compound & space group & method & reflectivity (450 nm) [%] & reflectivity (550 nm) [%] & reflectivity (633 nm) [%] & reflectivity (650 nm) [%] \\
\hline
LaIr$_4$In & F$\bar{4}$3m, no. 216 & DFT (r2SCAN) & 57 & 70 & 68 & 68 \\
Sc$_4$PtZn$_3$ & P4/mmm, no. 123 & DFT (r2SCAN) & 40 & 47 & 51 & 52 \\
Ca$_2$Ir$_2$ZnSn$_3$ & Cm, no. 8 & DFT (r2SCAN) & 42 & 46 & 50 & 52 \\
Sc$_2$Ni$_2$Cu & P4/mbm, no. 127 & DFT (r2SCAN) & 56 & 58 & 60 & 60 \\
Sc5Ni4Ge4Si2 & Immm & DFT (r2SCAN) & 48 & 50 & 51 & 50 \\
CaMg$_3$Pd$_2$ & P6/mmm, no. 191 & DFT (r2SCAN) & 50 & 77 & 80 & 80 \\
NiRh5Se8 & F-43m & DFT (r2SCAN) & 46 & 50 & 48 & 48 \\
Mg$_6$Pd$_2$Cu & P$\bar{3}$m1, no. 164 & DFT (r2SCAN) & 67 & 67 & 64 & 64 \\